Calculated properties

According to sX-LDA, VPt3Se6Te2 (P3m1, No. 156) has a magnetic moment of 0.1 μB/atom.

According to DFT-r2SCAN, VCrO2 (R-3m) (remark: not the ground state; doubtful: it relaxed to a cell whose proportions differ from the given one's by over 8%) has a magnetic moment of 1.5 μB/atom.

At the PBEsol+SOC level, VMnAl2 (P4/mmm, No. 123) (-1.5% biaxial strain in the (001) plane) shows a magnetic moment of 0.6 μB/atom.

At the LAK level, CrRhNi2 (F222, No. 22) (+2.4% biaxial strain in the (001) plane, other dimensions held) shows a magnetic moment of 0.3 μB/atom.

According to DFT-HSE06, W5Co (Cmmm, No. 65) has a magnetic moment of 0.4 μB/atom.

At the DFT-PBEsol level, Ti2Cu3 (I4/mmm, No. 139) (+0.75% shear strain between [001] and [100]) shows a magnetic moment of 0.2 μB/atom.

According to PBEsol+SOC, V2Sn3Se10 (P-3m1, No. 164) has a magnetic moment of 0.1 μB/atom.

According to AM05, CoSiPt4 (Cmmm) has a magnetic moment of 0.3 μB/atom.